{"compound": "triclinic C22H19CuN3O5S", "space_group": "P1", "method": "r2SCAN+rVV10 shifted to the HSE06 gap", "lowest photon energy with direct absorption coefficient α_dir ≥ 1 μm⁻¹ [eV]": 3.28, "calculated absorption edge offset above Eg [eV]": 0.05, "lowest photon energy with direct absorption coefficient α_dir ≥ 10 μm⁻¹ [eV]": 4.52, "direct absorption coefficient at 589 nm [per μm]": 0.00, "ideal solar cell efficiency for a 0.5 μm thick absorber with direct absorption only [%]": 1.4}